Simulation summary

r2SCAN+rVV10 run on CsCl-type cesium fluoride finished: energy of formation = -2.87 eV/atom; vs experiment: CsF (Fm-3m): formation enthalpy -132.3 kcal/mol (298 K)
r²SCAN run on ordered Ta0.5Nb0.5C [P4/mmm] finished: spin polarisation of the current, negative for the minority spin = 0.00 %, lowest plasma frequency of any direction = 7.83 eV, highest plasma frequency of any direction = 8.02 eV, resistivity times mean free path = 7.2 10⁻¹⁶ Ω m², resistivity times mean free path, along the best axis = 7.1 10⁻¹⁶ Ω m², resistivity times mean free path, along the worst axis = 7.2 10⁻¹⁶ Ω m²
r²SCAN run on Cu4CdSn [P-6m2] finished: spin polarisation of the current, negative for the minority spin = 0.00 %, lowest plasma frequency of any direction = 5.26 eV, highest plasma frequency of any direction = 7.18 eV, resistivity times mean free path = 14.2 10⁻¹⁶ Ω m², resistivity times mean free path, along the best axis = 12.1 10⁻¹⁶ Ω m², resistivity times mean free path, along the worst axis = 21.3 10⁻¹⁶ Ω m²
r2SCAN+rVV10 run on SrZr2N3 [P-3m1] finished: energy of formation = -1.78 eV/atom